amorphous SiO2 with 1.4 free OH per nm², etch step (*O)3SiF + HF(g) + NH3(g) → (*O)2SiF2 + *OH + NH3(g) (HF breaking the Si-O back bond, with NH3 as the proton's relay), at the Si that starts bonded to F at 1.58, O at 1.63, O at 1.63 and O at 1.65 Å, whose 1.65 Å bond breaks, 1.45 nm² cell / RPBE//r²SCAN+rVV10 (remark: r2SCAN+rVV10 missed its lab check on barriers; a barrierless path may exist; a higher saddle may lie on the way; one patch of a glass that a learned potential made; one site of one small amorphous model; the saddle covers only a later part of the step; the surface is metastable, as it has a lower form) / activation barrier (from the adsorbed state): 0.17 eV / transition-state energy (relative to the separated reactants): -0.42 eV / overall barrier (largest rise from any state to a later one, desorption included): 0.32 eV